r²SCAN gives CaMg2AgAu4 [R-3m, No. 166] a formation energy of -0.50 eV per atom.
r²SCAN gives CaRh3As2 [C2/m, No. 12] an average Bader volume of Ca of 12.8 Å^3, an average Bader volume of Rh of 17.7 Å^3 and an average Bader volume of As of 17.5 Å^3.
r2SCAN shifted to the HSE06 gap gives RbTl3(SeO4)2 [P-3m1, No. 164] an ordinary index no at 589 nm (E ⊥ c) of 1.90 and a refractive index nc at 589 nm of 1.93.
r2SCAN+rVV10 predicts that SrGeSe2 [C2/c, No. 15] has a Ge–Se nearest-neighbor distance of 2.55 angstrom and a Sr–Se nearest-neighbor distance of 3.07 angstrom.